Calculated properties

compound; symmetry; method; remark; B_0 [GPa]; observed
tetragonal Cd2SiGeP4; I-4; r2SCAN; -; 79; -
trigonal IrKTe2; P-3m1; optB88-vdW; -; 50; -
hexagonal Ni2YGe; P6_3/mmc; SevenNet-0 (machine-learned potential); -; 88; -
CaScCu2Ge2; P-3m1; PBEsol; -; 79; -
cubic Ni3Hf; Pm-3m; PET-OMat-S (machine-learned potential); -; 177; -
trigonal Au2Pd2Mo; P-3m1; SevenNet-l3i5 (machine-learned potential); -; 139; -
trigonal Zn8S3SeTe4; P3m1; Stillinger-Weber (force field); -; 91; -
α-calcium; -; r2SCAN; -; 18; bulk modulus = 18.4 GPa (fcc)
orthorhombic AgNa2Br3; Immm; PBEsol; -; 28; -
MgCdZn2S4; Cm; MACE-MPA-0 (machine-learned potential); -; 61; -
CdHg3TeSe3; Cm; PBEsol; -; 49; -
trigonal AuGeAs; P3m1; PET-OMAD-S (machine-learned potential); -; 97; -
orthorhombic Sn2CuAu2Co; Immm; PBEsol; not the ground state; 119; -
rhombohedral Ti2WHfC4; R3m; PBEsol; -; 290; -
Pt2AuAl; P4/mmm; optB88-vdW; -; 195; -
rhombohedral Al2Ga5As4Sb3; R3m; SevenNet-0 (machine-learned potential); -; 49; -
tetragonal PtIr5; P4/mmm; PBEsol; -; 367; -
full-Heusler InPd2Hf; -; PET-OMat-S (machine-learned potential); -; 141; -
Sr2Ca2Mg2P2BiSb; Cm; PET-MAD-S 1.6 (machine-learned potential); -; 39; -
tetragonal LaPtGe2Sn; I4mm; HSE06; -; 97; -
tetragonal Pt4Ti2HfAs4; I-42m; PBEsol; -; 137; -
HfRuCuSi2; I-4m2; MACE-MPA-0 (machine-learned potential); -; 185; -
orthorhombic AgSbS; Pmn2_1; PBEsol; -; 66; -
orthorhombic ordered W0.5Mo0.5; Cmmm; PBEsol; -; 303; -
trigonal Hg6S3SeTe2; P3m1; PET-OMAD-S (machine-learned potential); -; 48; -
tetragonal AlRu4Ti5; P4/mmm; MACE-MPA-0 (machine-learned potential); -; 184; -
rhombohedral ZnHgMg2Te4; R3m; PBEsol; -; 40; -
rhombohedral IrRbSe2; R3m; SevenNet-l3i5 (machine-learned potential); -; 58; -
Hf5Au; Cmmm; PET-MAD-S 1.6 (machine-learned potential); doubtful: it relaxed to a cell whose proportions differ from the given one's by over 8%; 115; -
trigonal AlGa2N2As; P3m1; PBEsol; -; 120; -
tetragonal ordered HgS0.75Se0.25; I4/mmm; PBEsol; -; 79; -
Mg3SSe2; Immm; PBEsol; -; 69; -